Formula; Method; Remark; Energy of the doublet relative to the quartet [kJ/mol]
gaseous Rh(CH3O)3F3; PBE0-D3(BJ)//ωB97X-D3(BJ); the doublet is spin-contaminated, so the true gap may be twice this; 9.3